A F substitutional on O (F_O) (next to 4 Sn) in a sheet of Sn3CuO4 (1/16 substitution) was studied in LDA, where its near-Fermi-level density of states (DOS, window half-width ≈ 0.4 eV) equals 0.158 states/eV per atom. A Be substitutional on Ge (Be_Ge) in Fe3Ge (Pm-3m) (1/8 substitution) was studied in HSE12, where its near-Fermi-level density of states (DOS, window half-width ≈ 0.4 eV) equals 0.321 states/eV per atom, its spin polarization near E_F equals -39.68 %, its net magnetic moment of the simulation cell (spin only) equals 70.31 μB and its largest local spin magnetic moment μ_spin equals 3.158 μB. The neutral Ga vacancy (V_Ga) in GaAl3PSb3 (R3m) (periodic cell with 32 atoms) was studied in HSE06, where its near-Fermi-level density of states (DOS, window half-width ≈ 0.4 eV) equals 0.237 states/eV per atom. A neutral interstitial N atom (N_i) in V2Pd (Fd-3m) (periodic cell with 24 atoms) was studied in r2SCAN+D3(BJ)+SOC, where its near-Fermi-level density of states (DOS, window half-width ≈ 0.4 eV) equals 0.845 states/eV per atom.